{"compound": "AgAu2Pd6", "space_group": "C2/m, No. 12", "method": "r²SCAN+SOC", "D(E) averaged from about 0.2 eV below to about 0.2 eV above EF [states/eV per atom]": 1.044}
{"compound": "PdAu2Cu4Sn5", "space_group": "P3m1", "system": "neutral Sn-on-Cu antisite (site 1 of 4), 36-atom cell", "method": "r²SCAN+SOC", "D(E) averaged from about 0.4 eV below to about 0.4 eV above EF [states/eV per atom]": 0.387}
{"compound": "Au8AgZn5", "space_group": "I-4", "method": "r²SCAN+SOC", "D(E) averaged from about 0.4 eV below to about 0.4 eV above EF [states/eV per atom]": 0.274}
{"compound": "Ta2ScSr3O9", "space_group": "P-3m1, No. 164", "system": "neutral Sr vacancy defect (VSr) (site 2 of 2), relative to the pure elements, supercell of 30 atoms", "method": "DFT (PBEsol)", "defect formation energy [eV]": 2.01}